WAu9Sn2 [P1], middle pair; HISS; density of states within about 0.4 eV of the Fermi level: 0.340 states/eV per atom
CuBa2O3 [Immm, no. 71], Re_Cu defect, 1 in 5; BEEF-vdW; density of states within about 0.4 eV of the Fermi level: 0.205 states/eV per atom; spin polarisation near the Fermi level: 22.39 %; net spin moment of the cell: 1.013 μB; largest spin moment on one atom: 0.711 μB
Cu2Pd [I4/mmm, no. 139], neutral V_Cu defect, 27-atom cell; DFT-PBEsol; density of states within about 0.4 eV of the Fermi level: 0.399 states/eV per atom
TiNb2Hf2C5 [R3m, no. 160], neutral V_Nb defect (site 1 of 2), 40-atom cell; HISS; density of states within about 0.4 eV of the Fermi level: 0.185 states/eV per atom
ScTe [P63/mmc, no. 194], Bi_Sc defect, 1 in 16; OFR2; density of states within about 0.4 eV of the Fermi level: 0.717 states/eV per atom
W4V9 [R-3m, no. 166], neutral v_W defect (15-fold site), 52-atom cell; optPBE-vdW; density of states within about 0.4 eV of the Fermi level: 0.995 states/eV per atom
ZnAu11Ba [C2/m, no. 12], In_Au defect (next to 8 Au and 2 Zn), 4.55% In; DFT-r2SCAN; density of states within about 0.4 eV of the Fermi level: 0.260 states/eV per atom
Rh2PtCdO6 [Cmmm, no. 65], S_O defect (2-fold site), 1 in 24; DFT-r2SCAN; density of states within about 0.4 eV of the Fermi level: 0.584 states/eV per atom
NiPd4Co5 [P3m1, no. 156], Pt_Co defect (site 3 of 5), 5% Pt; DFT-PBEsol; density of states within about 0.4 eV of the Fermi level: 1.062 states/eV per atom; spin polarisation near the Fermi level: -64.24 %; net spin moment of the cell: 42.6 μB; largest spin moment on one atom: 1.958 μB
WCrB [Immm], neutral Cr vacancy, 30-atom cell; DFT-r2SCAN; density of states within about 0.4 eV of the Fermi level: 0.493 states/eV per atom
Fe2Ti3ZrAs3 [Amm2, no. 38]; PBEsol+SOC; density of states within about 0.4 eV of the Fermi level: 0.818 states/eV per atom; largest spin moment on one atom: 1.538 μB; largest orbital moment on one atom, in size: 0.056 μB
Zn5RhY6 [C2/m, no. 12], Au_Zn defect (next to 8 Y and 6 Zn), 1 in 15; HSEsol; density of states within about 0.4 eV of the Fermi level: 0.518 states/eV per atom